Computed values

Br2MoP2W (space group P-6m2, No. 187) by r2SCAN meta-GGA => density of states within about 0.2 eV of the Fermi level 0.913 states/eV per atom